We ran BLYP on a (10-10) film of PtAg5 (about 13 Å thick ({11-20} on the underlying hexagonal axes), with Hg for the outermost Ag) and found that its electronic density of states near the Fermi level (within about 0.2 eV) is 0.278 states/eV per atom.

We ran HSE06 on Vac_Ti (q = 0) (next to 4 S and 2 Se) in a sheet of ordered Hf0.6Ti0.4S0.8Se1.2 (30-atom supercell) (remark: doubtful: the cell, or its vacuum, may be too small for this result) and found that its calculated largest Eg near the Fermi energy is 1.030 eV.

When the (100) surface of SrScP in P4/nmm (4.2 Å film) is calculated with r2SCAN, the avg. NN distance rNN is 2.729 angstrom, the separation of the film's two opposite outermost atomic planes is 2.559 angstrom and the minimum distance between any two atoms is 2.554 angstrom.

We ran r2SCAN on Mn_Cu in stannite CdCu2SnTe4 (25% Mn-doped) and found that its unit cell dimension a is 6.325 angstrom, its lattice parameter c is 12.57 angstrom, its mean distance between the dopant and its 4 nearest neighbours is 2.720 angstrom and its relative change in mean atomic volume is 3.895 %.

We ran HSE06 on ordered NbRhAs0.5P0.5 in No. 11 and found that its volume is 14.6 A^3/atom.

We ran r2SCAN on CdGa2SnO6 in C2/c (remark: doubtful) and found that its directionally averaged hole effective mass (harmonic mean) is 3.012 m_0.

We ran MS0 on a (11-20)-oriented AlVW surface in No. 156 (10.8 Å thick layer) and found that its work function φ is 4.56 eV.

When F6NiRh in No. 148 is calculated with LDA, the electronic density of states near the Fermi level (within about 0.2 eV) is 0.891 states/eV per atom, the spin polarisation near the Fermi level is 24.72 % and the largest on-site spin moment is 1.206 μ_B.

When a sheet of LuH2Br in R-3m (1 layer) is calculated with rev-vdW-DF2 (remark: doubtful: it includes the strain energy of another functional's geometry), the E_form is -1.18 eV per atom.

When a neutral Bi-on-Mg antisite (4-fold site) in Mg4PdBi in C2/c (24-atom cell) is calculated with SG4, the electronic density of states near the Fermi level (within about 0.4 eV) is 0.345 states/eV per atom.

We ran PBEsol on Ca_Cu in Cu3Pt in No. 221 (sublattice concentration 1/24) and found that its ΔE_sub is -0.04 eV.

When Cd3STe2 in No. 44 is calculated with PET-OMat-S+D3(BJ) (machine-learned potential), the volume is 31.2 A^3/atom.

We ran MACE-MPA-0 (machine-learned potential) on Li_Pd (site 4 of 4) in Pd9ZnZr2 in No. 123 (sublattice concentration 1/36) and found that its ΔE_sub is 0.16 eV.

We ran PBEsol on a (100)-oriented Ge2V surface in No. 139 (9.7 Å thick layer) and found that its electronic density of states near the Fermi level (within about 0.2 eV) is 0.615 states/eV per atom.

We ran r2SCAN on a 2D slab of ordered In0.75Ga0.25Te0.5Se0.5 and found that its avg. NN distance rNN is 2.652 angstrom, its thickness d from the bottommost to the topmost atom is 5.585 angstrom, its unit cell dimension a is 4.116 angstrom, its unit cell dimension b is 7.125 angstrom, its mean bond length at the Se site for 3-fold coordination is 2.622 angstrom and its mean bond length at the Te site for 3-fold coordination is 2.802 angstrom.

When Vac_As (q = 0) in As3Bi in No. 166 (32-atom supercell) is calculated with LDA, the electronic density of states near the Fermi level (within about 0.4 eV) is 0.250 states/eV per atom.

We ran r2SCAN+rVV10 on a vanadium-for-Nb substitution in MnNbPd2 in No. 123 (sublattice concentration 1/8) (remark: doubtful) and found that its ΔE_sub is 0.68 eV.

We ran HSE06+D3 on a 2D slab of PbSeTeZn in No. 156 (thickness of 2 layers) and found that its CBM effective mass is 0.13 m_0.

We ran PBEsol on Nb3O10V in No. 1 (remark: doubtful) and found that its CBM effective mass is 2.38 m_0.

We ran HSE06 on a (101)-oriented Al4AuPd surface in No. 123 (13.7 Å thick layer) and found that its work function φ is 4.35 eV.

We ran RS-DDH on ordered In0.375Ga0.125Al0.5N in No. 8 and found that its calculated largest Eg near the Fermi energy is 2.554 eV and its calculated occupied-unoccupied gap is 2.554 eV.

We ran HSEsol on a (100)-oriented ordered In0.5Ga0.5S0.5Se0.5 surface in No. 31 (11.7 Å thick layer) and found that its ionisation energy is 6.31 eV.

When Vac_Sb (q = 0) (site 2 of 3) in Ga7P4Sb3 in No. 8 (42-atom supercell, referenced to the pure elements) is calculated with SCAN+rVV10 (remark: doubtful: it includes the strain energy of another functional's geometry), the defect formation energy is 2.33 eV.

We ran HISS+SOC on a (10-11)-oriented Li2Na2PbSb2 surface in No. 166 (8.4 Å thick layer) and found that its calculated VBM–CBM gap is 0.79 eV.